DFT results

| formula | space group | theory | remark | bulk modulus [GPa] |
|---|---|---|---|---|
| SrPtGa3 | I4mm, No. 107 | PBEsol | - | 78 |
| ScPd2Ni | P4/mmm, No. 123 | PBEsol | - | 166 |
| Al2Ge2O7 | Fd-3m, No. 227 | MACE-MPA-0 (machine-learned potential) | - | 217 |
| WNi6Cu5 | Cmmm, No. 65 | SevenNet-l3i5 (machine-learned potential) | - | 171 |
| Sc4N2Se3 | C2/m, No. 12 | PBEsol | - | 86 |
| Nb4Co5Ni3 | Pm | PET-OMat-S (machine-learned potential) | - | 193 |
| CoV2S4 | C2/m, No. 12 | PET-OMat-S (machine-learned potential) | - | 99 |
| NiAg8 | I4/mmm, No. 139 | EAM (force field) | - | 112 |
| Cd4ZnS4Te | R3m | PBEsol | - | 57 |
| Cs6RbKAu4P4 | Cm, No. 8 | PET-MAD-S 1.6 (machine-learned potential) | - | 19 |
| CrFe3Co4 | Fmm2, No. 42 | PET-OMat-S (machine-learned potential) | - | 120 |
| Cs2CdSbH | P21/m, No. 11 | PET-OMat-S (machine-learned potential) | - | 11 |
| Li3MnPt4Sn4 | P-43m, No. 215 | SevenNet-l3i5 (machine-learned potential) | not the ground state | 84 |
| CaGa2As2O7 | R32, No. 155 | HISS | - | 73 |
| SrCa3O12 | C2, No. 5 | MACE-MPA-0 (machine-learned potential) | - | 72 |
| H6SeSBr2 | R3m, No. 160 | LDA | doubtful: it relaxed to a cell whose proportions differ from the given one's by over 8% | 22 |
| Fe2Ni7 | P-31m, No. 162 | EAM (force field) | - | 217 |
| Y2Ni3 | Cmce | PBEsol | - | 110 |
| VAl5 | P6322, No. 182 | MACE-MPA-0 (machine-learned potential) | - | 105 |
| CoMg4 | Pm-3m, No. 221 | HSE06 | - | 46 |
| Ti4NbCN4 | I4/mmm, No. 139 | PET-OMAD-S (machine-learned potential) | - | 262 |
| Pt8Ge | I4/mmm, No. 139 | PET-MAD-S 1.6 (machine-learned potential) | - | 207 |
| Au3Ag2In2 | P-1, No. 2 | PBEsol | doubtful: it relaxed to a cell whose proportions differ from the given one's by over 8% | 116 |
| CaPd2PAs | I4mm, No. 107 | PET-OMat-S (machine-learned potential) | - | 96 |
| AgAuHg2S2 | P-1, No. 2 | PBEsol | - | 32 |
| Hf5AlPb2 | I4/mcm | PET-MAD-S 1.6 (machine-learned potential) | - | 102 |
| Mn2CoPtNi8 | P2/m, No. 10 | MACE-MPA-0 (machine-learned potential) | - | 192 |
| HfTaNbWC4 | Cm, No. 8 | PET-OMat-S (machine-learned potential) | - | 286 |
| SrAs2Se3S | P1 | r2SCAN | - | 21 |
| RuZnCd5 | Immm, No. 71 | PET-OMat-S (machine-learned potential) | - | 78 |
| Ga7AlP4As4 | P3m1 | PBEsol | - | 77 |
| IrCo2NiGa4 | R-3m | PBEsol | - | 199 |